At the r²SCAN+rVV10 with HSE06 band edges level, L12 CuAu3 (111) on top of trigonal CaMg2N2 (0001) (remark: this method failed a lab check: a barrier's change between two metals on one substrate) shows an electron injection barrier of 2.78 eV and a hole injection barrier of 0.525 eV.

According to r²SCAN+rVV10, the tetragonal GeO2 (100)/matlockite-type PbBrF (001) interface has a W_sep of 0.215 J/m2, a minimum interfacial distance of 3.23 Å and an interface dipole barrier of 0.256 eV.

According to r²SCAN+rVV10, the hexagonal InN (11-20)/cubic GaAs (110) interface has a W_sep of 1.09 J/m2, a minimum interfacial distance of 1.93 Å and an interface dipole barrier of -0.167 eV.

According to r²SCAN+rVV10, the tetragonal Si3Ge (112) [diamond structure (110)]/orthorhombic BaTiO3 (010) interface has a W_sep of 1.69 J/m2, a minimum interfacial distance of 1.70 Å and an interface dipole barrier of 1.59 eV.

At the r²SCAN+rVV10 level, the body-centered tetragonal In (101)/tetragonal Hf3Si2 (110) interface, coincidence cell 3 shows a W_sep of 2.97 J/m2, a minimum interfacial distance of 2.95 Å and a ΔΦ (In relative to Hf3Si2) of -0.195 eV.

According to r²SCAN+rVV10, the orthorhombic Rb2PtS2 (011)/cubic NaCl (100) interface, coincidence cell 3 has a W_sep of 0.270 J/m2, a minimum interfacial distance of 2.98 Å and an interface dipole barrier of -0.861 eV.

According to dielectric-dependent PBE0, the Si0.7Sc0.3O1.59N0.18/GaN heterojunction (remark: a learned potential made the glass) has a calculated gate dielectric bandgap of 7.62 eV.

At the r²SCAN+rVV10 level, R-3m PdCoO2(0001) on P-4m2 InGaAs2(100) [zincblende (110)], fit 4 (remark: this method failed a lab check: work of separation) shows a W_sep of 3.07 J/m2.